reaction Al(N(CH3)2)2(acac)* → Al(N(CH3)2)(acac)* + N(CH3)2* on Al/Cu-terminated θ-CuAl2(101), acac: acetylacetonate
functional: rev-vdW-DF2
Al-N distance in the transition state (breaking bond): 2.83 Å
magnitude of the transition state's imaginary frequency (rigid slab): 59 cm-1
net Bader charge on the adsorbate in the transition state: -0.38 e
zero-point correction to the forward barrier: -0.02 eV

reaction Al(N(CH3)2)2Cl* → Al(N(CH3)2)Cl* + N(CH3)2* on Al-terminated D023-ZrAl3(110)
functional: rev-vdW-DF2
Al-N distance in the transition state (breaking bond): 2.85 Å
magnitude of the transition state's imaginary frequency (rigid slab): 155 cm-1
net Bader charge on the adsorbate in the transition state: -1.39 e
zero-point correction to the forward barrier: -0.04 eV

the reaction Al(N(CH3)2)(iPr-amd)* → Al(N(CH3)2)* + iPr-amd* on Al/Cu-terminated η2-CuAl(001) (axes b < c < a), iPr-amd: N,N'-diisopropylacetamidinate
functional: rev-vdW-DF2
remark: the barrier may be too low, as DFT didn't follow the whole path; DFT didn't follow the whole path
Al-N distance in the transition state (breaking bond): 2.76 Å
magnitude of the transition state's imaginary frequency (rigid slab): 32 cm-1
net Bader charge on the adsorbate in the transition state: -1.33 e
zero-point correction to the forward barrier: -0.04 eV